Simulation summary

NbAu4 in I4/m was studied in r²SCAN-L, where its DOS near E$_F$ (about ±0.2 eV) equals 0.964 states/eV per atom.
tetragonal indium monotelluride in #140 was studied in r²SCAN, where its 50th-percentile optical transition energy equals 3.224 eV.
Within WC, perovskite KNiF3 in Pm-3m (-0.75% biaxial strain in the (001) plane) is found to have a max. atomic spin moment m$_s$ of 1.542 μB. In experiments on unstrained KNiF3 (perovskite, Pm-3m), the ordered moment is 1.9 μB (for Ni, neutron diffraction).
RhSeBr in P3m1 was studied in r²SCAN+rVV10, where its D$_{calc}$ equals 6.500 g/cm³, its mean nearest-neighbour (NN) spacing equals 2.492 Å, its a-axis lattice constant equals 3.576 Å and its average distance from the Se site to its 3 nearest neighbors equals 2.426 Å.